Simulation summary

We ran r²SCAN on TlInSnTe$_4$ (space group I222, orthorhombic) and found that its high-frequency dielectric constant ε$_∞$ is 9.92. We ran r²SCAN on ZrF4 (space group C2/c) and found that its high-frequency dielectric constant ε$_∞$ is 2.71, its lowest optical phonon frequency is 86 cm⁻¹, its wavenumber of the highest vibrational mode at the Brillouin zone center with TO–LO splitting is 690 cm⁻¹, its highest principal index of refraction is 1.67 and its largest principal component of the Born dynamical charge on zirconium is 6.04 e. When β-bismuth orthoarsenate is calculated with r²SCAN, the high-frequency dielectric constant ε$_∞$ is 4.98, the lowest zone-centre optical mode frequency is 77 cm⁻¹ and the wavenumber of the highest vibrational mode at the Brillouin zone center with TO–LO splitting is 861 cm⁻¹. We ran r²SCAN on LiReO$_4$ (lithium rhenate(VII)) (space group I4$_1$/a, tetragonal) and found that its high-frequency dielectric constant ε$_∞$ is 3.05, its lowest optical phonon frequency is 66 cm⁻¹, its wavenumber of the highest vibrational mode at the Brillouin zone center with TO–LO splitting is 992 cm⁻¹ and its in-phase vibration frequency of Li and its periodic replicas is 220 cm⁻¹.